First-principles data

- CaPdCu4 [F-43m]: HISS density of states within about 0.2 eV of the Fermi level 0.220 states/eV per atom, shear modulus (Hill average) 39.05 GPa, Young's modulus (Hill average) 102.8 GPa, elastic constant C11 140.5 GPa, elastic constant C12 69.11 GPa, elastic constant C44 41.46 GPa
- monoclinic TaPtSe3Te [Cm, monoclinic], -2.4% (100) biaxial strain: rVV10 (remark: doubtful: the average over energy may be far from the value at the Fermi level itself, and can even change the other way) density of states within about 0.2 eV of the Fermi level 0.588 states/eV per atom
- trigonal Pt7Ni2 [P-31m, trigonal]: r2SCAN+rVV10 density of states within about 0.2 eV of the Fermi level 0.872 states/eV per atom, spin polarisation near the Fermi level -27.89 %, largest spin moment on one atom 1.216 μB
- tetragonal Cu2InAuSn2 [P-4m2, tetragonal]: BLYP density of states within about 0.2 eV of the Fermi level 0.413 states/eV per atom
- orthorhombic In4AuSb5 [Imm2, orthorhombic], fixed In4GaSb5 cell: PBEsol+D3 density of states within about 0.2 eV of the Fermi level 0.493 states/eV per atom
- trigonal Cu2Al3 [P-3m1, trigonal]: HSE03 density of states within about 0.2 eV of the Fermi level 0.211 states/eV per atom
- Rh3Ag2Sb [P-3m1]: r2SCAN+D3(BJ)-ATM+SOC density of states within about 0.2 eV of the Fermi level 0.788 states/eV per atom
- cubic Mg2NiCu [Fm-3m, cubic]: DFT-HSE06 density of states within about 0.2 eV of the Fermi level 0.329 states/eV per atom, mean Fermi velocity 10.46 10⁵ m/s, shear modulus (Hill average) 36.05 GPa, Young's modulus (Hill average) 93.97 GPa, elastic constant C11 100.7 GPa, elastic constant C12 69.04 GPa
- Mo2RhIr [Pmmm]: HISS (remark: doubtful) density of states within about 0.2 eV of the Fermi level 0.381 states/eV per atom
- tetragonal CaPdAuP2 [I-4m2, tetragonal]: DFT (LDA) density of states within about 0.2 eV of the Fermi level 0.242 states/eV per atom
- rhombohedral IrCu [R-3m, rhombohedral]: DFT-r2SCAN density of states within about 0.2 eV of the Fermi level 1.119 states/eV per atom, mean Fermi velocity 3.888 10⁵ m/s, Drude plasma energy (mean over directions) 7.132 eV, Drude plasma energy (in the basal plane) 7.740 eV, Drude plasma energy (along c) 5.725 eV, resistivity times mean free path, ρλ (mean over directions) 5.371 10⁻¹⁶ Ω m²
- monoclinic TiAl2 [P21/m, monoclinic], fixed NiAl2 cell: DFT-r2SCAN density of states within about 0.2 eV of the Fermi level 0.727 states/eV per atom, Drude plasma energy (mean over directions) 4.468 eV, resistivity times mean free path, ρλ (mean over directions) 10.07 10⁻¹⁶ Ω m²
- orthorhombic Sc3InO [Pmmm, orthorhombic]: optB88-vdW density of states within about 0.2 eV of the Fermi level 0.593 states/eV per atom
- orthorhombic SiS [Cmc21, orthorhombic], +3% (010) biaxial strain: PBEsol+D3(BJ) (remark: doubtful: the cell's symmetry or starting geometry may have kept it from a lower structure) density of states within about 0.2 eV of the Fermi level 0.063 states/eV per atom, energy relative to the unstrained cell 14.31 meV/atom, mean in-plane stress, positive in tension 3.169 GPa
- cubic NbMn4Cd [F-43m, cubic]: DFT-PBEsol density of states within about 0.2 eV of the Fermi level 1.237 states/eV per atom, spin polarisation near the Fermi level 49.85 %, shear modulus (Hill average) 51.49 GPa, Young's modulus (Hill average) 143.3 GPa, elastic constant C11 316.6 GPa, elastic constant C12 171.7 GPa
- tetragonal Ti2Pt3Ga [P4/mmm, tetragonal]: DFT (LDA) (remark: doubtful) density of states within about 0.2 eV of the Fermi level 0.999 states/eV per atom
- cubic Hf3ZrO [Pm-3m, cubic]: DFT-PBEsol density of states within about 0.2 eV of the Fermi level 0.687 states/eV per atom, shear modulus (Hill average) 79.10 GPa, Young's modulus (Hill average) 201.0 GPa, elastic constant C11 226.5 GPa, elastic constant C12 105.9 GPa, elastic constant C44 94.86 GPa
- hexagonal Y2Pt2Te [P-6m2, hexagonal]: DFT (LDA) density of states within about 0.2 eV of the Fermi level 1.224 states/eV per atom
- tetragonal Ta3W2Ti [P4/mmm, tetragonal]: DFT-r2SCAN density of states within about 0.2 eV of the Fermi level 1.080 states/eV per atom, Drude plasma energy (mean over directions) 5.875 eV, Drude plasma energy (in the basal plane) 6.637 eV, Drude plasma energy (along c) 3.929 eV, resistivity times mean free path, ρλ (mean over directions) 6.995 10⁻¹⁶ Ω m², resistivity times mean free path, ρλ (in the basal plane) 5.399 10⁻¹⁶ Ω m²
- Sn2PbSi5 [P-42m], -1.5% uniaxial strain along [001]: vdW-DF3-opt1 density of states within about 0.2 eV of the Fermi level 0.025 states/eV per atom, energy relative to the unstrained cell 1.308 meV/atom, uniaxial stress, positive in tension -1.023 GPa
- orthorhombic Zr2Zn3Si [Pmm2, orthorhombic], fixed Zr2Zn3Ga cell: DFT-r2SCAN density of states within about 0.2 eV of the Fermi level 0.408 states/eV per atom
- orthorhombic Cu3Al5 [Fmm2, orthorhombic]: rVV10 density of states within about 0.2 eV of the Fermi level 0.324 states/eV per atom
- tetragonal MgZnRh2N2 [P4/mmm, tetragonal]: SG4 density of states within about 0.2 eV of the Fermi level 0.639 states/eV per atom
- trigonal TaSnSSe3 [P3m1, trigonal]: DFT-HSE06 density of states within about 0.2 eV of the Fermi level 0.465 states/eV per atom